Computed values

- a-GaZnO (Ga:Zn = 2:1), Ga atom (bonded to 5 O; 3.63 Å from the defect) at an O vacancy (charge 0; the missing O was bonded to 2 Ga and 1 Zn; nearest metals Ga at 1.4 Å, Ga at 1.6 Å, Zn at 2.4 Å, Ga at 3.1 Å and Ga at 3.3 Å): HSE06 on r2SCAN geometries (remark: such values missed their lab check; a learned potential made the glass) nuclear quadrupole coupling constant C_Q of ⁷¹Ga 12.0 MHz